DFT results

crystal	method	remark	shortest interfacial C–Ti bond, adsorbate C to surface Ti [Å]	shortest interfacial O–Ti bond, adsorbate O to surface Ti [Å]	adsorbate C–H bond length [Å]	adsorbate C–O bond length [Å]
HCHO adsorbed on Si/Ti-terminated Ti5Si3(0001)	rev-vdW-DF2	the program warned about an electronic state	2.14	2.04	1.10	1.45